Simulation summary

Q: What does RPBE//rev-vdW-DF2 give for N2O(ads) → NO(ads) + N(ads) on Ru(0001) at a CH2CHCH2 precoverage of 2.9 nm⁻² (periodic surface cell of 1.02 square nanometres) (remark: the clean surface's value is doubtful)?
A: The energy of the transition state less that on the clean surface, both relative to the gas is -0.02 eV.

Q: What does RPBE//rev-vdW-DF2 give for the reaction Mo(PhEt)2* → Mo(cyclo[C(CHCH3)CHCHCHCHCH])(PhEt)* + H* on Mo(321) precovered with 7.8 H per nm² (1.67 nm² cell, PhEt: ethylbenzene) (remark: it binds differently on the clean surface)?
A: The energy of the transition state less that on the clean surface, both relative to the gas is 1.35 eV.